With r²SCAN, we obtain for interstitial Fe in β-Ga2O3 (C2/m) (charge +1, 3 unpaired electrons) (remark: rough, as an atom is too loosely held to be harmonic) a stretching force constant between Fe and O (the nearest O) of 17.9 eV/Å², a stretching force constant between Fe and O (the 2nd to 3rd nearest O) of 6.9 eV/Å² and a stretching force constant between Fe and Ga (the nearest Ga) of 6.7 eV/Å².
Calculations on H(i) in β-carborundum (3C polytype, charge +1, Cs symmetry) with r²SCAN yield a bond length H-C (at the defect) of 1.114 Å and a net spin moment of 0 μB.
Calculations on the gas-phase reaction Zr(iPr)Cl3 → ZrHCl3 + propene with PBE0-D3(BJ) (remark: not checked against measurements; the saddle lies below the separated products) yield an activation enthalpy at 298 K (one step) of 117.8 kJ/mol and an activation entropy at 298 K and 1 bar (one step) of -14 J/(mol K).
With LAK with a full core hole on r²SCAN geometries, we obtain for an O atom (neighbours Zn at 2.02 Å (which has 4 O), Zn at 2.05 Å (4 O), Zn at 2.11 Å (4 O), In at 2.13 Å (5 O); 2.62 Å from the defect) at an O vacancy (charge 0; the missing O was bonded to 2 In, 1 Ga and 1 Zn; nearest metals In at 1.7 Å, Zn at 1.9 Å, In at 2.5 Å, Ga at 2.6 Å and Zn at 3.5 Å) in amorphous indium gallium zinc oxide with an atomic ratio of In:Ga:Zn = 4:2:3 (1 eV broadening, energy scale calibrated to ZnO's measured peak) (remark: such values missed their lab check; a learned potential made the glass; it may ionize in a larger cell) an onset of the O K-edge absorption (where the cross-section reaches 0.25 Mb) of 530.98 eV, a centroid of the O K-edge absorption (over 528 to 548 eV) of 538.33 eV, a peak energy of the O K-edge absorption (1st of 3 peaks) of 534.0 eV, a peak energy of the O K-edge absorption (2nd of 3 peaks) of 538.5 eV and a peak energy of the O K-edge absorption (3rd of 3 peaks) of 542.2 eV.
With r²SCAN+rVV10, we obtain for wurtzite AlN with Lu on 33.3% of the cation sites ((0001) film at 0% biaxial strain, one quasi-random Al32Lu16N48 cell, single domain) (remark: not checked against measurements) a piezoelectric constant e33 of 2.16 C/m², a piezoelectric constant e31 of -0.74 C/m², a piezoelectric constant e15 of -0.31 C/m² and a piezoelectric constant e31,f of a clamped film of -1.95 C/m².
With rev-vdW-DF2, we obtain for CH3C(CH)N on Co/Si-terminated CoSi(100) a C-N bond length within the adsorbate of 1.39 Å.
Calculations on an O vacancy near the interface of m-HfO2(001) on a-SiO2 (0.7 Å into the monoclinic HfO2 from interface 1) with TASK (remark: one site in one model; the same calculation in HSE06 missed its lab check) yield a transition level above valence band of monoclinic HfO2 (+2/+1) of 3.54 eV and a transition level above valence band of monoclinic HfO2 (+1/0) of 4.19 eV.
Calculations on the gas-phase dissociative ionization e⁻ + CF3CF=CHF → CF3CCHF⁺ (rearranged) + F + 2 e⁻ (parent molecule: (Z)-1,2,3,3,3-pentafluoropropene) with B2GP-PLYP-D3(BJ)//ωB97X-D3(BJ) (remark: this method's mean absolute error is over its lab check's limit) yield a thermochemical threshold energy at 0 K of 12.86 eV.
With PBEsol, we obtain for the band of the bend of OH bonded to two Al (the highest in wavenumber of 3 such; 6 modes per cell) at the reacting site before the step O-H* + Hf(MeCp)2Me(OMe) → O-Hf(MeCp)2(OMe)* + CH4 on OH-terminated α-Al2O3(0001) with 15.3 bridging OH nm⁻² (1.4 nm² cell) (remark: not checked against measurements; rough, from few k-points) an infrared intensity (per cell, summed over both in-plane directions) of 890 km/mol.
Calculations on Mo-substitutional Re in freestanding ML 2H-MoS2 with dielectric-dependent range-separated hybrid r²SCAN (remark: a charge is only barely stable) yield a most stable charge with Fermi level in mid gap of 1 e, a highest stable charge of 1 e and a lowest stable charge of -1 e.
With PBEsol ΔSCF on r²SCAN+rVV10 geometries, we obtain for an O atom (in C6H18HfN3O3; bonded to H and O; donating an H bond to O) of the adsorbed product of the step O-Hf(NMe2)3* + O3 → O-Hf(NMe2)2(NMeCH2-OOOH)* (earlier: Hf(NMe2)4 binds at O-H and loses NMe2 as HNMe2) on hydroxylated m-HfO2(-111) slab with 2.3 singly coordinated and 2.3 bridge-bonded OH groups per nm² of surface (coverage 0.76 per nm²) (remark: its lab check passed, but had no case like this; the product may have lower forms; less sure, as electrons probably drifted into a level that the hole pulls down) a core-level O 1s binding energy (from the vacuum level of the adsorbate-free surface, calibrated to one measured line) of 538.52 eV and a core-level O 1s binding-energy shift (relative to the substrate's own line) of 3.17 eV.
Calculations on the gas-phase dissociative ionization e⁻ + GeF4(OMe2) → GeF3(OMe2)⁺ + F + 2 e⁻ with B2GP-PLYP-D3(BJ)//ωB97X-D3(BJ) (remark: not checked against measurements) yield a thermochemical threshold energy at 0 K of 12.15 eV.
Calculations on interstitial C in hexagonal La2O3 (P-3m1) with DD-RSH-CAM (remark: r2SCAN misplaces the host's 4f levels; a lower state may be missing; a charge may not be stable; the host's gap may be too wide; this method missed its lab check) yield a transition level above valence band (0/-1) of 4.45 eV, a transition level below conduction band (0/-1) of 1.84 eV, a transition level above valence band (-1/-2) of 4.63 eV and a transition level below conduction band (-1/-2) of 1.65 eV.
With transition-state theory on r²SCAN+rVV10, we obtain for the reaction [C2H2N3]* + MoO2Cl2 → Cl* + [C2H2N3]MoO2Cl at a full inhibitor layer of 1,2,4-triazole (bound by triazole + OH* → C2H2N3* + H2O; 3.4 per nm²) on amorphous SiO2 with 4.1 OH per nm² (1.45 nm² cell, gas at 10 Pa) (remark: not checked against measurements; from a constrained structure, not a true saddle; one patch of a glass that a learned potential made; the slab has a lower form; with estimated vibrations) a Arrhenius activation energy of the reaction from the adsorbed state (400 °C) of 1.82 eV, a log10 of the prefactor of the reaction from the adsorbed state in s⁻¹ (400 °C) of 13.2, a log10 of the rate constant of the reaction from the adsorbed state in s⁻¹ (400 °C) of -0.4, a log10 of the reverse rate constant in s⁻¹ (400 °C) of 5.6 and a log10 of the reaction probability per collision (400 °C) of -10.7.
Calculations on (Ca, Si)-codoped w-AlN with Ca on 16.7% and Si on 16.7% of cation sites (stress-free, one quasi-random Al32Ca8Si8N48 cell) with r²SCAN (remark: the same calculation in r2SCAN+rVV10 missed its lab check) yield an optical permittivity perpendicular to c of 4.47 and an optical permittivity along c of 4.59.
Calculations on an isolated system of one neutral copper atom and one neutral barium atom (lowest electronic state found, spin-unrestricted) with scalar-relativistic Hartree-Fock (remark: unlike r2SCAN's) yield a net number of unpaired spins (0.45 Å apart) of 5, a net number of unpaired spins (1.1 Å apart) of 3, a net number of unpaired spins (1.2 Å apart) of 3, a net number of unpaired spins (1.3 Å apart) of 3, a net number of unpaired spins (1.4 Å apart) of 3 and a net number of unpaired spins (1.5 Å apart) of 3.